transition-state theory on HSE06-D3(BJ)//r2SCAN+rVV10 with a ωB97M-V cluster correction run on otherwise H-covered Si(001)-2×1, reaction Si2Cl6(g) → Si2Cl5* + Cl* (dissociative adsorption) at the two atoms of one dimer (bare Si and bare Si), 2.36 nm² cell (remark: r2SCAN+rVV10 missed its lab check on barriers) finished: base-10 logarithm of the forward reaction rate constant (s⁻¹) from the adsorbed complex at 800 °C = 10.6, base-10 logarithm of the forward reaction rate constant (s⁻¹) from the adsorbed complex at 1000 °C = 10.8
ωB97X-D3(BJ) (ωB97X-V for some structures) run on ligand-transfer intermediate in the gas-phase reaction MoCl4 + Al(CH3)3 → Mo(CH3)Cl3 + Al(CH3)2Cl, triplet, with both the old and the new bonds finished: entropy relative to the separated reactants at 298 K and 1 bar = -185.0 J/(mol K)
a mean-field microkinetic model on RPBE//rev-vdW-DF2 (worse than guessing on published processes) run on AB-type thermal ALD of Ru on Ru(0001) (A = Ru(1,3-butadiene)(PhEt), B = N2O), doses: 10 Pa for 2 s then 100 Pa for 10 s, with 5 s purges, PhEt: ethylbenzene (remark: this model missed its lab check; the precursor already loosens a ligand as it lands; the model has no sink for the precursor's carbon, so any that stays limits growth; no growth of Ru, with solid C favoured; that may be false, as this functional puts deposition too far uphill; not yet steady) finished: net growth per cycle (GPC) of Ru at 200 °C = 0.00 atoms/nm²
PBEsol ΔSCF on r2SCAN+rVV10 geometries run on hydroxylated (-111) face of monoclinic-phase HfO2 bearing 2.3 terminal and 2.3 bridging OH groups per square nanometer, N atom (in C6H18N3Zr; bonded to 2 C and Zr) of the adsorbed product of the step O-H* + Zr(NMe2)4 → O-Zr(NMe2)3* + HNMe2, coverage 0.76 per nm² (remark: its lab check passed, but had no case like this; the product may have lower forms) finished: N 1s XPS binding energy referred to the vacuum level of the surface before adsorption and calibrated to a single measured peak = 402.89 eV